DFT results

## transition state in the aqueous oxidation of the Ge-H bond of GeH(SiH3)2-H (a cluster model of SiGe) by H2O2 with HF, 3 further explicit waters, etchant at 1 mol/L, its parts already together, one-step oxidation; at this point: Ge-O forms, H-O forms, Ge-H breaks, O-O breaks and H transfer
ωB97M-V/SMD//B3LYP-D4 results
remark: probably too high, as this functional overestimates saddles with a long O-O bond
Ge-H Wiberg bond order (bond to the leaving group): 0.65
intrinsic atomic orbital charge on the central Ge: 0.11 e
intrinsic atomic orbital charge on the leaving H: 0.03 e
Ge-O Wiberg bond order (forming bond): 0.12